Task: estimate the r2SCAN meta-GGA result for Cl migration by the interstitial mechanism in Ta2N [P-31m] (at rest Cl takes a site of N and pushes that atom out, at the highest saddle for diffusion within the (001) plane, Cl next to 6 Ta and 4 N).
Answer: lower local-mode energy ħω_⊥ of chlorine transverse to the path (frozen host) 44 meV and upper local-mode energy ħω_⊥ of chlorine transverse to the path (frozen host) 59 meV

Task: estimate the B2GP-PLYP-D3(BJ)//ωB97X-D3(BJ) result for gaseous Ir(Me-amd) (name: (N,N'-dimethylacetamidinato)iridium) (remark: not checked against measurements).
Answer: ionization energy without geometry relaxation 6.18 eV and AIE 6.06 eV

Task: estimate the r2SCAN on r2SCAN+rVV10 geometries result for a surface Mo atom (bonded to 10 Mo, and to Al of the adsorbate; 0.1 Å below the adsorbate-free surface's top heavy atom) beside intact adsorbed AlMe2(OiPr) on adsorbate-free Mo (110) facet (surface coverage 0.89 nm⁻²) (remark: at best metastable, as a reacted form is lower).
Answer: Bader charge on Mo in the ground state -0.52 e and Bader charge on core-ionised Mo, counting the hole's positive charge -0.95 e

Task: estimate the rev-vdW-DF2//r2SCAN+rVV10 result for the reaction N(g) → N(surface) on initially bare Al(110), after adsorbing 4.4 N per nm² (0.90 nm² cell) (remark: r2SCAN+rVV10 missed its lab check; a rebuilt layer, which a real surface needn't reach).
Answer: avg. reaction energy, zero to current coverage -6.78 eV

Q: What does transition-state theory on RPBE//r2SCAN+rVV10 give for the reaction H(g) + CH3* → CH2* + H2(g) (abstraction by a radical) at a surface C atom at a step's edge on otherwise H-covered 4H-SiC(0001) with bilayer steps (a neighbouring C bears H, 2.62 nm² cell) (remark: r2SCAN+rVV10 missed its lab check on barriers)?
A: The log10 of the reaction rate per free site in s⁻¹ from the gas at 1 Torr and 1100 °C is 4.6, the log10 of the reaction rate per free site in s⁻¹ from the gas at 1 Torr and 1350 °C is 4.8 and the log10 of the reaction rate per free site in s⁻¹ from the gas at 1 Torr and 1600 °C is 4.9.

Q: What does PBE0-D3(BJ)/SMD//B3LYP-D4 with no outer waters and a literature proton hydration energy give for the aqueous equilibrium [SnF(OH)3(H2O)2] ⇌ [SnF(OH)4(H2O)]⁻ + H⁺ (remark: the same calculation in ωB97M-V/SMD missed its lab check; the method's mean absolute error on like measurements is 4.1 log units)?
A: The ionisation constant pKa at 25 °C is 6.1.

Q: What does r2SCAN+rVV10 give for a bilayer of WSSe (S-W-Se from the bottom) on WSSe (Se-W-S from the bottom) with its upper layer shifted 1/6 of the cell's long diagonal from AbA AbA stacking (sites lettered from the bottom, anions in capitals, AbA BcB is at 1/3) (remark: not checked against measurements)?
A: The ΔE_tot w.r.t. AbA BcB stacking is 45.51 meV per unit cell, the perpendicular distance between facing atomic planes of neighbouring layers is 3.451 Å and the ΔV (top vacuum − bottom vacuum) is -10.6 mV.

Q: What does ωB97X-D3(BJ) give for gaseous CH3C≡CH (name: propyne)?
A: The minimum bond length d_min(C–H) is 1.065 Å, the greatest internuclear distance among the carbon–hydrogen bonds is 1.092 Å, the shortest bond distance r(C–C) is 1.198 Å and the length of the longest carbon–carbon bond is 1.462 Å.

Q: What does HSE06+D3(BJ) give for an S vacancy near the interface of amorphous SiO2 on single-layer MoS2 (1.5 Å into the monolayer MoS2 from interface 2, at a site bonded to 3 Mo, Fermi level at the VBM of monolayer MoS2, against orthorhombic S8) (remark: one site in one model; not converged with the cell's size; not checked against measurements)?
A: The defect formation energy in charge state 0 is 3.38 eV and the defect formation energy in charge state -2 is 6.94 eV.

Q: What does RPBE//r2SCAN+rVV10 give for the reaction HBr(g) → HBr(surface, split or whole) on (10-10)-oriented wurtzite ZnO with 8.9 HBr/nm² adsorbed on a previously adsorbate-free surface (surface unit cell of 1.34 nm²) (remark: not checked against measurements; a rebuilt layer, which a real surface needn't reach)?
A: The avg. reaction energy, zero to current coverage is -1.42 eV and the average ΔE of reaction over the coverage range from 6.0 per nm² to the present coverage is -1.20 eV.

Task: estimate the HSE06 hybrid DFT result for an arsenic-for-titanium substitution (AsTi) in tetragonal TiBaO3 [P4mm, #99] (remark: the perfect host is probably unstable at 0 K).
Answer: nearest-neighbour As–O distance, charge state +1 1.75 Å, arsenic displacement from the lattice site in the +1 charge state 0.12 Å, nearest-neighbour As–O distance, charge state -1 1.81 Å and arsenic displacement from the lattice site in the -1 charge state 0.26 Å

Q: What does r2SCAN meta-GGA give for a water molecule taken up intact or as two OH groups by an amorphous oxide of indium, gallium and zinc in the atomic ratio 4:1:1 (mean over sites beside voids) (remark: a learned potential made the glass; not checked against measurements, and a related check on crystals missed)?
A: The energy of two hydroxyls relative to the intact molecule is -0.67 eV.

Q: What does transition-state theory on HSE06-D3(BJ)//r2SCAN+rVV10 give for the reaction O-H* + TiI4 → O-TiI3* + HI (first ligand exchange) on α-cristobalite SiO2(101) with 4.9 single silanols per nm² (1.63 nm² cell) (remark: r2SCAN+rVV10 missed its lab check on barriers)?
A: The log10 of the reaction rate per free site (s⁻¹) from the gas phase at 1 Torr and 100 °C is 3.8, the log10 of the reaction rate per free site (s⁻¹) from the gas phase at 1 Torr and 200 °C is 2.8, the log10 of the reaction rate per free site (s⁻¹) from the gas phase at 1 Torr and 300 °C is 2.1, the log10 of the reaction rate per free site (s⁻¹) from the gas phase at 1 Torr and 400 °C is 1.7, the common logarithm of the rate coefficient in s⁻¹ for reaction from the adsorbed state at T = 100 °C is 4.3 and the common logarithm of the rate coefficient in s⁻¹ for reaction from the adsorbed state at T = 200 °C is 6.0.

Q: What does r2SCAN+rVV10 give for W(CO)6 on unpassivated NiAl(110) (molecular adsorbate, areal density 1.08 nm⁻²) (remark: at best metastable, as a reacted form is lower in r2SCAN+rVV10)?
A: The energy cost of deforming the surface to its adsorbed geometry is 0.50 eV, the deformation energy of the adsorbate is 2.76 eV, the interaction energy (E_int) of the distorted fragments, adsorbate and surface is -4.20 eV and the nonlocal correlation contribution to the adsorption energy (dispersion) is -0.77 eV.

Task: estimate the rev-vdW-DF2//r2SCAN+rVV10 result for the removal of one surface atom as SiBr2(g) on initially bare Si(100), with buckled dimers (p(2×2)), after adsorbing 3.4 HBr per nm² (1.18 nm² cell) (remark: not checked against measurements; an upper bound).
Answer: energy of removal at the most favourable site found, using surface ligands where any are needed 5.43 eV

Q: What does r2SCAN+rVV10 give for polar o-Hf0.5Zr0.5O2 with 9.38% of the cations replaced by Ca and 4.69% of the O sites left vacant as compensation (σ = 0, single SQS configuration, Zr15Hf14Ca3O61) (remark: a more distorted form of the stress-free polar phase is lower)?
A: The effective coordination number of O is 3.3 and the mean bond length around O is 2.134 Å.

Q: What does CCSD(T)//PBE0-D3(BJ) give for the gas-phase reaction GaEt3 + HF → GaEt2F + C2H6?
A: The molar enthalpy of reaction, Δ_rH_m, at 298 K is -122.7 kJ/mol.

Task: estimate the PBE0-D3(BJ)//ωB97X-D3(BJ) result for the gas-phase dissociation MoCl3(NEtMe) → MoCl3 + NEtMe (remark: not checked against measurements).
Answer: bond dissociation energy at 0 K 2.84 eV

Q: What does r2SCAN+rVV10 give for a substrate-free ultrathin HfO2 film (polar orthorhombic Pmn21 parent phase, (011) orientation, 8 cation layers) (orientation given for a 3.4 × 5.1 × 3.8 Å bulk cell, uncapped, face labels follow the film's initial, as-cut polarization) (remark: this method missed its lab check; the film left that phase as it relaxed, and what it became depends on the search; the phase may yet survive in DFT; a lower form may have been missed)?
A: The cation layer 7–8 spacing change vs. bulk (layer 1 at the positive polar face) is 3.6 %.

Task: estimate the ωB97M-V//r2SCAN+rVV10 result for W(CO)6 adsorbed on a β-Si3N4(0001) surface terminated with 6.0 OH nm⁻² and 6.0 NH nm⁻² (molecular adsorbate, areal density 0.67 nm⁻²) (remark: not checked against measurements; the surface is metastable, as it has a lower form).
Answer: adsorption energy, negative when adsorption is favourable -0.71 eV

Task: estimate the ωB97M-V//PBE0-D3(BJ) result for gaseous HfMe (remark: spin-orbit coupling is treated only roughly).
Answer: multiplicity (2S + 1) of the ground state 2

Task: estimate the r2SCAN on r2SCAN+rVV10 geometries result for a vacancy of O at the 180° domain wall on (010) in polar orthorhombic (Pca21) Hf0.5Zr0.5O2 (with the tetragonal pattern reversed and the polar layers in register, which is locally Pbca, cations ordered in planes that alternate along c, at +1% biaxial strain across the polar axis, charge +2, defect at (0.25, 0.25, 0.25) of the non-polar parent's cell, 4-fold O site, one defect per 53 Å² of wall, wall moving with oxygen crossing the cation plane) (remark: not checked against measurements; uncorrected for its images' field, which can attract the wall).
Answer: activation energy of the single wall step that crosses the defect, taken in the easier direction 1.284 eV, activation energy for the domain wall to step through the defect (harder direction) 1.296 eV, overall migration barrier of the domain wall past the defect in the easier direction 1.284 eV and highest overall energy barrier for domain-wall motion past the defect in the harder direction 1.352 eV

Task: estimate the HSE06 hybrid DFT result for Rh on W's site in 2H-WS2 [P63/mmc] (with the pure elements as reservoirs) (remark: a hybrid suits this metal reservoir poorly; not checked against measurements).
Answer: formation energy (EF = Eg/2) 3.59 eV, most stable charge state with the Fermi level at midgap -1 e, formation energy E_f of the defect with charge +1 for a Fermi level at the top of the valence band 3.65 eV, formation energy E_f of the defect with charge 0 for a Fermi level at the top of the valence band 3.68 eV and formation energy E_f of the defect with charge -1 for a Fermi level at the top of the valence band 4.38 eV

Task: estimate the harmonic transition-state theory on r2SCAN+rVV10//rev-vdW-DF2 result for I loss from MoOI* to give MoO* and I* on the Si-terminated (10-11) facet of hexagonal-phase MoSi2 (remark: the same calculation in rev-vdW-DF2 missed its lab check on barriers; the surface itself rearranges).
Answer: log₁₀(k_−1/s⁻¹), reverse step, per site with θ = 1 for each reacting adsorbate, T = 300 °C 7.5

Task: estimate the HISS + transition-state theory with a kT/h prefactor result for an O vacancy near the interface of Hf0.5Zr0.5O2/SiO2 on the (001) surface of Si (0.9 Å into the amorphous SiO2 from interface 2, the first interface of SiO2 with Hf0.5Zr0.5O2, total charge +1, reaction: H in the O vacancy → the vacancy + H on a nearby anion) (remark: one path at one site in one model; not checked against measurements).
Answer: log10(kf/s⁻¹) with zero-point energy correction at 125 °C -27.1, log10(kf/s⁻¹) with zero-point energy correction at 400 °C -10.5, log10 kr (s⁻¹, ZPE-corrected, T = 125 °C) 3.0 and log10 kr (s⁻¹, ZPE-corrected, T = 400 °C) 7.3

Task: estimate the PBE0-D3(BJ)/SMD//B3LYP-D4 with no outer waters result for the reaction [Ga(H2O)6]³⁺ + C7H5O2⁻ ⇌ [Ga(C7H5O2)(H2O)5]²⁺ + H2O in aqueous solution (ligand, in any protonation state: benzoate) (remark: the same calculation in ωB97M-V/SMD missed its lab check; the method's mean absolute error on like measurements is 8.8 log units).
Answer: log10 of the stability constant at 25 °C 14.3

Q: What does RPBE//rev-vdW-DF2 give for SiH2Cl(a) → SiHCl(a) + H(a) on the Si-terminated (111) face of CoSi2?
A: The reaction barrier measured from the adsorbed reactant is 0.18 eV.

Q: What does r2SCAN meta-GGA give for an O atom (bonded to 1 Ga and 2 Zn; 3.41 Å from the defect) at an O vacancy (charge 0; the missing O was bonded to 1 In and 2 Ga; nearest metals In at 1.5 Å, Ga at 1.7 Å, Ga at 2.8 Å, Zn at 3.2 Å and Zn at 3.3 Å) in amorphous mixed oxide of indium, gallium and zinc in the atomic proportions 2:1:1 (remark: not checked against measurements; a learned potential made the glass; with the core hole its sign may differ)?
A: The O 1s XPS binding energy shift (initial-state approximation) referenced to the mean of all O sites in the defect-free film is -0.58 eV and the initial-state contribution to the O 1s binding energy shift, referenced to the same atom with no defect present is -0.06 eV.

Task: estimate the rev-vdW-DF2 result for the migration of the cyclic ligand from Ir(cyclo[CH2CH2CHCHCH2CHCHCH])* onto the Al/Ir-terminated IrAl(110) surface, leaving a bare Ir adatom (remark: this method missed its lab check).
Answer: reaction barrier measured from the adsorbed reactant 2.61 eV

Q: What does HSE06+rVV10 on r2SCAN+rVV10 geometries give for one In atom on a defect-free, freestanding hexagonal SiO2 bilayer (remark: not checked against measurements)?
A: The barrier to cross the sheet from its landing position is 1.38 eV.

Q: What does PBE0-D3(BJ)/SMD//B3LYP-D4 with no outer waters and a literature proton hydration energy give for the ligand exchange [Sb(OH)6]⁻ + H⁺ + Cl⁻ → [SbCl(OH)5]⁻ + H2O in water (remark: not checked against measurements, and ωB97M-V/SMD's mean absolute error on binding constants is 8.1 log units)?
A: The log_10 K (25 °C) is 11.1.

Task: estimate the LDA on r2SCAN+rVV10 geometries result for Zr-for-Hf substitution at the (100)-plane 180° ferroelectric domain wall in o-phase (Pca2_1) HfO2 (defect of charge 0 at (0, 0, 0) in paraelectric parent coordinates, one per 51 Å² of wall, tetragonal pattern unreversed, polar layers unshifted, oxygen staying within its cation tetrahedron as the wall advances) (remark: not checked against measurements; depends on the cell's width).
Answer: domain-wall motion barrier without the defect, for the same wall area 0.316 eV